DFT results

Within r2SCAN+rVV10, As_S (site 3 of 6) in Ge3Bi2S6 (No. 8) (1 of 18 replaced) is found to have a substitution energy E_sub of 0.42 eV.
Within r2SCAN+SOC, Cd_Ga in Y2Zn4GaAl3 (No. 115) (1 of 4 replaced) (remark: doubtful: it includes the strain energy of another functional's geometry) is found to have a substitution energy E_sub of 0.45 eV.
Ga_B in Pt3B2 (No. 167) (1 of 16 replaced) was studied in r²SCAN, where its substitution energy E_sub equals 0.14 eV.
Si_C in Nb2CSSe (No. 156) (1 of 7 replaced) was studied in r2SCAN+D3(BJ), where its substitution energy E_sub equals 2.23 eV.